DFT results

crystal & space group & case & method & result \\
\hline
Li$_{3}$Sr$_{3}$Ag & #44 & - & G0W0 from r2SCAN & lifetime of electrons at 2 eV by G0W0 2.43 fs; inelastic mean free path of electrons at 2 eV by G0W0 1.0 nm; inelastic mean free path of electrons at 5 eV by G0W0 0.2 nm; lifetime of holes at 2 eV by G0W0 1.7 fs; inelastic mean free path of holes at 2 eV by G0W0 0.8 nm \\
Cu$_{2}$PSe$_{4}$ & #121 & - & G0W0 from r2SCAN & lifetime of electrons at 2 eV by G0W0 6.1 fs; inelastic mean free path of electrons at 2 eV by G0W0 1.1 nm; inelastic mean free path of electrons at 5 eV by G0W0 1.2 nm; lifetime of holes at 2 eV by G0W0 1.1 fs; inelastic mean free path of holes at 2 eV by G0W0 0.099 nm \\
TiAg3 & P4/nmm & - & G0W0 from r2SCAN & lifetime of electrons at 2 eV by G0W0 5.1 fs; inelastic mean free path of electrons at 2 eV by G0W0 2.62 nm; inelastic mean free path of electrons at 5 eV by G0W0 1.2 nm; lifetime of holes at 2 eV by G0W0 5.3 fs; inelastic mean free path of holes at 2 eV by G0W0 3.4 nm \\
Ni$_{2}$B & #140 & - & G0W0 from r2SCAN & lifetime of electrons at 2 eV by G0W0 5.7 fs; inelastic mean free path of electrons at 2 eV by G0W0 3.4 nm; inelastic mean free path of electrons at 5 eV by G0W0 1.4 nm; lifetime of holes at 2 eV by G0W0 2.1 fs; inelastic mean free path of holes at 2 eV by G0W0 0.3 nm \\
Zr$_{3}$NbC$_{4}$ & #221 & - & G0W0 from r2SCAN & lifetime of electrons at 2 eV by G0W0 8.3 fs; inelastic mean free path of electrons at 2 eV by G0W0 4.8 nm; inelastic mean free path of electrons at 5 eV by G0W0 1.3 nm; lifetime of holes at 2 eV by G0W0 17.8 fs; inelastic mean free path of holes at 2 eV by G0W0 12.6 nm \\
Pd$_{4}$Au & #87 & start: r²SCAN & G0W0 from r2SCAN & lifetime of electrons at 2 eV by G0W0 6.9 fs; inelastic mean free path of electrons at 2 eV by G0W0 8.9 nm; lifetime of holes at 2 eV by G0W0 1.6 fs; inelastic mean free path of holes at 2 eV by G0W0 0.5 nm; inelastic mean free path of electrons at 5 eV by G0W0 2.8 nm \\
SrRhBi & #14 & - & G0W0 from r2SCAN & lifetime of electrons at 2 eV by G0W0 8.0 fs; inelastic mean free path of electrons at 2 eV by G0W0 2.4 nm; inelastic mean free path of electrons at 5 eV by G0W0 0.7 nm; lifetime of holes at 2 eV by G0W0 4.9 fs; inelastic mean free path of holes at 2 eV by G0W0 0.5 nm \\
ordered Hf$_{0.25}$Ti$_{0.75}$N & #65 & - & G0W0 from r2SCAN & lifetime of electrons at 2 eV by G0W0 2.7 fs; inelastic mean free path of electrons at 2 eV by G0W0 0.59 nm; inelastic mean free path of electrons at 5 eV by G0W0 0.3 nm; lifetime of holes at 2 eV by G0W0 4.2 fs; inelastic mean free path of holes at 2 eV by G0W0 3.4 nm \\
TaNi4Al3 & R-3m & - & G0W0 from r2SCAN & lifetime of electrons at 2 eV by G0W0 5.9 fs; inelastic mean free path of electrons at 2 eV by G0W0 2.5 nm; inelastic mean free path of electrons at 5 eV by G0W0 1.5 nm; lifetime of holes at 2 eV by G0W0 5.3 fs; inelastic mean free path of holes at 2 eV by G0W0 0.6 nm \\
Pt$_{3}$Si$_{2}$ & #139 & - & G0W0 from r2SCAN & lifetime of electrons at 2 eV by G0W0 12.7 fs; inelastic mean free path of electrons at 2 eV by G0W0 9.7 nm; inelastic mean free path of electrons at 5 eV by G0W0 2.3 nm; lifetime of holes at 2 eV by G0W0 11.8 fs; inelastic mean free path of holes at 2 eV by G0W0 4.5 nm \\
TiV$_{2}$C & #129 & start: r²SCAN & G0W0 from r2SCAN & lifetime of electrons at 2 eV by G0W0 6.0 fs; inelastic mean free path of electrons at 2 eV by G0W0 1.0 nm; lifetime of holes at 2 eV by G0W0 4.1 fs; inelastic mean free path of holes at 2 eV by G0W0 0.8 nm; inelastic mean free path of electrons at 5 eV by G0W0 0.4 nm \\
ZrTi$_{2}$N & #65 & - & G0W0 from r2SCAN & lifetime of electrons at 2 eV by G0W0 5.6 fs; inelastic mean free path of electrons at 2 eV by G0W0 2.1 nm; inelastic mean free path of electrons at 5 eV by G0W0 0.3 nm; lifetime of holes at 2 eV by G0W0 2.5 fs; inelastic mean free path of holes at 2 eV by G0W0 0.7 nm \\